## ordered In0.4Ga0.6P0.8Sb0.2 [Cm]
PET-MAD-S 1.6 (machine-learned potential) results
lowest zone-center optical phonon frequency (negative if imaginary): 56.01 cm-1

## VGa12 [Im-3]
LDA results
calculated Eg: 0.00 eV

## CaIr2Sn7 [I4/mmm]
PBEsol results
elastic stiffness constant C33: 109.8 GPa
elastic stiffness constant C44: 22.43 GPa
Voigt-Reuss-Hill Poisson ratio ν_VRH: 0.353
polycrystalline longitudinal sound velocity: 3.619 km s⁻¹
polycrystalline shear wave velocity: 1.726 km s⁻¹
elastic Debye temperature θD: 203.3 K

## In4C3 [R-3m], +4.5% strain along the [11-20] axis, no transverse cell relaxation
r2SCAN results
mean nearest-neighbour distance: 2.259 Å
smallest first-neighbour distance of carbon: 2.227 Å
maximum distance from C to its first-shell neighbors: 2.527 Å

## FeZn2Ag [P4/mmm]
PBEsol+SOC results
magnetization M: 0.49 Bohr magnetons per atom

## TiMoSeTe3 [P-6m2], constrained to the NbMoSeTe3 lattice
HSE06 results
calculated Eg: 0.00 eV

## Pd3Sb2S8 [P-3m1]
rVV10 results
conduction-band effective mass: 0.34 m_0

## thallium astatide [Fm-3m]
r2SCAN results
harmonic average of the effective mass of holes over crystal directions: 0.354 m_0
Hill shear modulus: 6.27 GPa
VRH Young's modulus: 16.57 GPa
elastic stiffness constant C11: 39.13 GPa
elastic stiffness constant C12: 3.73 GPa

## Ti3VO8 [Immm], -1.5% biaxial strain in the (100) plane
r2SCAN results
cell volume per atom: 10.1 A^3/atom

## ordered Mg0.5Hg0.5S [Cm], (001) biaxial strain, ε = -1%
r2SCANh results
calculated lowest direct bandgap: 2.056 eV

## Co3Ge2 [P4/mmm]
PBEsol results
N(E) within ~0.2 eV of EF: 1.033 states/eV per atom
degree of spin polarisation around EF: -56.32 %
largest single-site spin moment (m_max): 1.656 μB

## Sc3GaAl2N6 [Cm], +0.8% uniaxial deformation along [001]
PBEsol results
harmonic average of the effective mass of holes over crystal directions: 0.573 m_0
total energy per atom referenced to zero strain: 0.553 meV/atom
uniaxial normal stress (compression negative): 1.982 GPa

## RuCu8 [I4/mmm]
GFN1-xTB (tight binding) results
cell volume per atom: 14.0 A^3/atom

## La4CuPdSn8 [Cm]
MACE-MPA-0 (machine-learned potential) results
cell volume per atom: 27.2 A^3/atom

## IrPtSi2 [Pmc21]
HISS results
cell volume per atom: 14.3 A^3/atom

## CdHg5Te6 [P3m1]
HSE12s results
calculated lowest direct bandgap: 0.165 eV